Computed values

[GGA-PBEsol] ordered TiSi0.5Ge0.5 (C2/m) (remark: without LO-TO splitting): highest-frequency Γ mode without LO–TO splitting = 375 1/cm
[SevenNet-0 (machine-learned potential)] ordered NiGe0.5Si0.5 (Pmn21) (remark: without LO-TO splitting): highest-frequency Γ mode without LO–TO splitting = 340 1/cm
[r2SCAN+rVV10] Bi1 Br2 Cd2 O4 Y1 (Pm), S(Br) defect (2-fold site), 25% S doping: total spin moment ms of the cell = 1 Bohr magnetons, highest spin moment of any atom = 0.389 Bohr magnetons
[PBE+D3(BJ)] Ba1 Ga1 La1 O4 (P212121), Cd(Ga) defect, site fraction 1/4 (remark: doubtful: it includes the strain energy of another functional's geometry): ΔE_sub = 3.82 eV
[GGA-PBEsol] ordered Hf0.25Ti0.75O2 (C222), Nb(Ti) defect (site 1 of 2), site fraction 1/9: lattice constant a = 5.432 angstrom, unit-cell parameter b = 9.837 angstrom, lattice parameter c = 5.438 angstrom, average distance from the dopant site to its 6 nearest neighbors = 1.974 angstrom, lattice volume change on a per-atom basis = 1.174 %
[GGA-PBE] Pt2 Si2 Ti1 Zr1 (Pmn21): calculated E_LUMO − E_HOMO = 0.000 eV
[GGA-PBEsol] Bi1 Br1 Cd1 S2 (C2/m) (remark: doubtful: it includes the strain energy of another functional's geometry): formation energy = -0.71 eV per atom
[SevenNet-l3i5 (machine-learned potential)] Sc3InN4 (Fmmm), O substituting for N (site 2 of 3), 1 in 16: ΔE_sub = -2.84 eV
[PET-OMat-S (machine-learned potential)] sulvanite copper niobium sulfide, V(Nb)^0 defect, 32-atom simulation cell, with respect to the elemental phases: E_f = 5.71 eV
[DFT-LDA] InGaSSe (R3m): volume = 23.9 Å^3/atom
[SevenNet-0+D3(BJ) (machine-learned potential)] ordered HfSe1.5Te0.5 (P21/m), V(Hf)^0 defect (next to 6 Se), 24-atom simulation cell, with respect to the elemental phases: E_f = 5.59 eV
[DFT-LDA] Al4 In1 N6 Sc1 (Cm): volume = 11.5 Å^3/atom